Computed values

When Sc₃Zr₂N₄ (C2/m) is calculated with DFT-r2SCAN, the E_f is -1.87 eV/atom.